DFT results

r²SCAN predicts that a dilute Zn solute in Mo3N2 [R-3m, rhombohedral] has a heat of solution of Zn of 0.99 eV, a heat of solution of Zn at saturation of 1.15 eV and a change of volume by one atom of Zn of -0.8 Å³. r²SCAN predicts that a dilute Zn solute in VTaB3 [Cmcm, orthorhombic] has a heat of solution of Zn of 1.53 eV, a heat of solution of Zn at saturation of 1.53 eV and a change of volume by one atom of Zn of 1.7 Å³.